Simulation summary

Task: estimate the PBEsol+DMFT result for Cd2MnS3 (P63mc, #186) (+3% biaxial (11-20) strain at constant perpendicular cell length) (remark: not the ground state).
Answer: largest persistent d-electron local moment in the paramagnet 4.838 Bohr magnetons and largest instantaneous d-shell moment m_inst 4.855 Bohr magnetons

Task: estimate the PBEsol+DMFT result for SnTiSe2Te2 (P3m1, #156).
Answer: largest persistent d-electron local moment in the paramagnet 0.100 Bohr magnetons, largest instantaneous d-shell moment m_inst 1.491 Bohr magnetons and ratio of the quasiparticle effective mass to the band mass 1.062